{"formula": "TiIrSi (titanium iridium silicide)", "sg": "Pnma", "xc": "DFT (r2SCAN)", "current spin polarisation (positive for majority spin) [%]": 0.0, "lowest intraband plasma frequency over all polarization directions [eV]": 2.12, "free-carrier plasma frequency along the direction where it is highest [eV]": 2.74, "product of bulk resistivity and electron mean free path [10⁻¹⁶ Ω m²]": 17.9, "ρ × λ (best axis) [10⁻¹⁶ Ω m²]": 15.1, "resistivity–mean free path product along the least favorable axis [10⁻¹⁶ Ω m²]": 23.9}
{"formula": "Nb4CuSn2B (niobium copper tin boride)", "sg": "I4/mcm", "xc": "DFT (r2SCAN)", "current spin polarisation (positive for majority spin) [%]": 0.0, "lowest intraband plasma frequency over all polarization directions [eV]": 2.32, "free-carrier plasma frequency along the direction where it is highest [eV]": 2.99, "product of bulk resistivity and electron mean free path [10⁻¹⁶ Ω m²]": 26.5, "ρ × λ (best axis) [10⁻¹⁶ Ω m²]": 20.5, "resistivity–mean free path product along the least favorable axis [10⁻¹⁶ Ω m²]": 31.1}
{"formula": "RbIr4P3", "sg": "P4/mmm", "xc": "DFT (r2SCAN)", "current spin polarisation (positive for majority spin) [%]": 0.0}
{"formula": "intermetallic Cs6TlPb8", "sg": "R-3", "xc": "r2SCAN+rVV10", "current spin polarisation (positive for majority spin) [%]": 0.0, "root-mean-square band velocity at E_F [10⁵ m/s]": 9.18, "lowest intraband plasma frequency over all polarization directions [eV]": 0.22, "product of bulk resistivity and electron mean free path [10⁻¹⁶ Ω m²]": 99.3, "ρ × λ (best axis) [10⁻¹⁶ Ω m²]": 33.4, "highest plasma frequency ω_p in any direction [eV]": 3.75}